Calculated properties

formula & space group & case & functional & remark & result \\
\hline
Co2ZrSn2 & I4/mmm & - & GGA-PBEsol & - & density of states at the Fermi level 0.743 states/eV per atom \\
Pd2RhIr & C2/m & uniaxial [001] strain of -1% & GGA-PBEsol & - & a-axis lattice constant 9.004 Å; unit cell dimension b 2.725 Å; unit-cell parameter c 4.652 Å; mass per unit volume 15.02 g/cm3; nearest-neighbor distance averaged over all atoms 2.693 Å; shortest Pd nearest-neighbour distance 2.690 Å \\
Sr2HfSnO6 & P4/mmm & - & GGA-PBEsol & doubtful: it includes the strain energy of another functional's geometry & formation energy per atom -2.9 eV atom⁻¹ \\
Ta2Nb2WC5 & R-3m & -2% biaxial strain in the (0001) plane & GGA-PBEsol & - & a-axis lattice constant 3.067 Å; unit-cell parameter c 38.91 Å; mass per unit volume 12.45 g/cm3; nearest-neighbor distance averaged over all atoms 2.185 Å; shortest Nb nearest-neighbour distance 2.203 Å; largest Nb–ligand distance in the first coordination shell 2.211 Å \\
MoSTe & - & 2D sheet, under an in-plane biaxial strain of -2% & PET-OMat-S (machine-learned potential) & - & strain energy per atom 11.57 meV atom⁻¹; avg. in-plane σ2D (tension > 0) -2.965 N/m \\
PdPtFeCr & Pmm2 & [001]–[010] shear strain: +3.38% & LDA & doubtful: differences from other cells or methods may come from unequal k-meshes, smearings or other settings & maximum site-projected spin moment 2.736 μB \\
Tl-2201 (Tl2Ba2CuO6) & I4/mmm & uniaxial [110] strain of +4.5%, laterally clamped & GGA-PBE & - & density of states N(E) averaged over approximately EF ± 0.4 eV 0.109 states/eV per atom; uniaxial stress (tension positive) 4.579 GPa \\
Sn4S3Se & Cmmm & +1.5% equibiaxial strain in (001) & GGA-PBEsol & - & mean atomic volume 25 Å^3/atom \\
MnCo2Fe & P4mm & - & SevenNet-0 (machine-learned potential) & - & min. optical phonon freq. at Γ (imag. as negative) 126.2 1/cm \\
AlCu2Ir & R3m & - & PET-OMat-S (machine-learned potential) & - & K0 177 GPa \\
In2TeS & R-3m & under an applied pressure of 1.5 GPa & GGA-PBE & - & computed E_gap 0.0 eV \\
Ga2AsP & Cm & uniaxial [001] strain of +1% & PET-OMat-S (machine-learned potential) & - & strain energy per atom 1.046 meV atom⁻¹; uniaxial stress (tension positive) 1.472 GPa \\
SnGe2SiO8 & Cmm2 & - & r2SCAN+rVV10 & - & computed minimum direct energy gap 2.716 eV \\
CoCrSr2O6 & P4/mmm & - & LAK & - & net magnetic moment μ 0.5 μ_B/atom \\
NaLaScNbO6 & C2/m & +3% uniaxial strain along [100], other dimensions held & GGA-PBEsol & doubtful & harmonic average of the effective mass of holes over crystal directions 3.740 mₑ \\
boron nitride (BN) & - & 2D sheet & r²SCAN & - & E_vac − E_VBM 6.0 eV \\
VTaO5 & Pm & under an applied pressure of 3 GPa & GGA-PBEsol & - & harmonic average of the effective mass of holes over crystal directions 1.881 mₑ \\
TiNbMo2 & Imm2 & +1.6% uniaxial strain along [100] & PET-OMat-S (machine-learned potential) & - & mean atomic volume 17 Å^3/atom \\
BaB2ZrO6 & R-3 & -1% equibiaxial strain in (0001) & optB88-vdW & - & electron effective mass m* 1.61 mₑ \\
MgB2H8 & P42nm & -0.5% biaxial strain in the (100) plane & GGA-PBEsol & - & strain energy per atom 0.051 meV atom⁻¹; average in-plane stress (tensile positive) -0.191 GPa \\
In2Sc2YN5 & Imm2 & - & GGA-PBEsol & doubtful & electron effective mass m* 0.83 mₑ \\
β-stannous fluoride & - & - & PBE0@PBE & - & computed minimum direct energy gap 5.545 eV \\
SiGe & I-4m2 & - & GGA-PBEsol & - & density of states N(E) averaged over approximately EF ± 0.2 eV 0.363 states/eV per atom \\
NiPtCo6 & P-6m2 & uniaxial [11-20] strain of +2% & PET-OMat-S (machine-learned potential) & - & strain energy per atom 3.201 meV atom⁻¹; uniaxial stress (tension positive) 4.288 GPa \\
IrNiSi2 & Pmn21 & - & rSCAN & - & density of states N(E) averaged over approximately EF ± 0.2 eV 0.162 states/eV per atom \\
Ti2CaSrO6 & I-42m & - & HSE & - & computed minimum direct energy gap 3.629 eV \\
NbTaZr2N4 & P-6m2 & - & LDA+SOC & - & density of states N(E) averaged over approximately EF ± 0.2 eV 0.390 states/eV per atom \\
SnGe2Se2Te & P3m1 & - & rev-vdW-DF2 & - & a-axis lattice constant 4.139 Å; unit-cell parameter c 10.53 Å; mass per unit volume 5.841 g/cm3; nearest-neighbor distance averaged over all atoms 2.813 Å \\
Zr2SeTe3 & P3m1 & - & PBE+D3(BJ) & - & mass per unit volume 6.341 g/cm3; nearest-neighbor distance averaged over all atoms 2.834 Å; a-axis lattice constant 3.813 Å; unit-cell parameter c 13.40 Å; mean distance d_avg of the 6 nearest atoms from the Zr site 2.854 Å \\
PtHfS4 & P2/m & - & r2SCAN+D3(BJ) & - & mean atomic volume 21 Å^3/atom \\
Mo3Hf3C4Si2 & P-3m1 & - & revPBE & doubtful: it includes the strain energy of another functional's geometry & formation energy per atom -0.5 eV atom⁻¹ \\
Si4GeSn3 & P2 & - & GGA-PBEsol & - & density of states N(E) averaged over approximately EF ± 0.2 eV 0.037 states/eV per atom \\